reaction Al(CH3CH(CH2)CH3)2* → Al(CH3CH(CH2)CH3)* + CH3CH(CH2)CH3* on Al/Cu-terminated θ-CuAl2(101) by rev-vdW-DF2 → Al-C separation at the saddle point for the dissociating bond 2.67 angstrom, absolute value of the transition-state imaginary frequency, frozen slab 55 cm-1, q_Bader(ads) at the TS 0.13 e, ZPE(TS) − ZPE(reactant state) -0.02 eV